HSE06 on r2SCAN geometries predicts that a Zn atom (bonded to 4 O; 3.26 Å from the defect) at an O vacancy (charge 0; the missing O was bonded to 2 In, 1 Ga and 1 Zn; nearest metals Ga at 1.5 Å, Zn at 1.8 Å, In at 2.0 Å, In at 2.5 Å and Zn at 3.3 Å) in amorphous InGaZnO4 generated with a cooling rate of 3 K/ps (remark: such values missed their lab check; a learned potential made the glass) has a zinc-67 quadrupolar coupling C_Q of 14.5 MHz.